DFT results

Crystal & Symmetry & Case & Functional & Result \\
\hline
tetragonal Ca2ZrTaO6 & P4/mmm, #123 & - & MACE-MPA-0 (machine-learned potential) & energy of formation -3.07 eV per atom \\
trigonal WReSSe3 & P3m1, #156 & at 2 GPa & PBE+D3(BJ) & volume 18.4 Å³ per atom \\
trigonal Fe2AlF9 & P-3m1, #164 & - & PBE+U & lattice constant a 5.387 Å; lattice constant c 6.610 Å \\
hexagonal Mo2SSe3 & P-6m2, #187 & - & PBE+D3(BJ) & computed band gap 0.38 eV \\
trigonal Si3Ge2Sn & P3m1, #156 & - & B3LYP & computed band gap 1.41 eV \\
tetragonal NdAlSi & I4_1md, #109 & +1.5% biaxial strain in the (001) plane & DFT-PBE & volume 22.5 Å³ per atom \\
trigonal MgZn2PAs & P3m1, #156 & - & DFT-PBEsol & bulk modulus 74 GPa \\
tetragonal InNi3 & I4/mmm, #139 & on the lattice of TaNi3 & DFT-PBEsol & mean distance to the nearest neighbour 2.538 Å; mean distance from the In site to its 12 nearest neighbours 2.563 Å \\
1T-VS2 & P-3m1 & on the lattice of TaS2 & vdW-DF-C09 & mean Fermi velocity 2.182 10⁵ m/s; largest spin moment on one atom 0.828 μB \\
monoclinic YScIn2N4 & Cm, #8 & +3% shear strain between [001] and [010] & GLLB-SC & computed band gap 2.18 eV \\
trigonal AuAgSn2 & P3m1, #156 & on the lattice of AuCuSn2 & DFT-PBE & mean distance to the nearest neighbour 2.737 Å; mean distance from the Ag site to its 8 nearest neighbours 2.788 Å \\
orthorhombic SnHgSeTe & Pmm2, #25 & +4.5% uniaxial strain along [010], other dimensions held & DFT-r2SCAN & mean distance to the nearest neighbour 2.849 Å; longest distance from Se to its first shell of neighbours 3.015 Å \\